Simulation summary

Q: What does PET-MAD-S 1.6 (machine-learned potential) give for triclinic Zn4Si3GeN8 (P1, #1) (at 6 GPa)?
A: The V/N is 10 Å³/atom.

Q: What does HSE give for trigonal Mn9CoPt2 (P-3m1, #164) (remark: not the ground state)?
A: The calculated Eg is 0.0 eV.

Q: What does HSE give for tetragonal Zr4GeSi (I422, #97) ((100) biaxial strain, ε = -3%)?
A: The V/N is 19 Å³/atom.

Q: What does HSEsol give for orthorhombic V3Cu (Cmmm, #65) (at 5 GPa) (remark: without LO-TO splitting)?
A: The highest-frequency Γ mode without LO–TO splitting is 276 cm-1.

Q: What does TM give for tetragonal LaTiN2 (P4/mmm, #123)?
A: The average DOS within approximately ±0.2 eV of the Fermi level is 0.479 states/eV per atom and the mean carrier speed at the Fermi energy is 2.844 10⁵ m/s.

Task: estimate the r²SCAN+D4 result for tetragonal BaSrCu2S2F2 (P4mm, #99) (shear strain of +2.4% between the [110] and [001] directions).
Answer: calculated Eg 2.0 eV

Task: estimate the HISS result for triclinic MoW3O12 (P1, #1).
Answer: V/N 14 Å³/atom

Q: What does GGA-PBEsol give for triclinic In6AsP3Sb2 (P1, #1)?
A: The frequency of the lowest Γ-point optical mode (negative values denote imaginary frequencies) is 40.19 cm-1.

Task: estimate the PBEsol+DMFT result for tetragonal Ti3HfCu2 (P4/mmm, #123).
Answer: maximum long-time d-shell magnetic moment in the paramagnetic phase 0.693 μ_B, largest instantaneous d-shell magnetic moment 1.773 μ_B and effective mass enhancement 1.427

Task: estimate the HSE result for Pb3Sn3Se2Te4 (C2/m) (+3% biaxial strain in the (010) plane).
Answer: calculated lowest direct bandgap 0.579 eV

Q: What does r²SCAN give for cubic SrAg5 (F-43m, #216) (at 0.5 GPa) (remark: without LO-TO splitting)?
A: The highest-frequency Γ mode without LO–TO splitting is 217 cm-1.

Task: estimate the r²SCAN+D3(BJ) result for monoclinic Ag2ZnSiSSe3 (Cm, #8) ((100) biaxial strain, ε = -0.8%).
Answer: strain-induced change in total energy 0.842 meV per atom and ⟨σ∥⟩ (tension positive) -0.735 GPa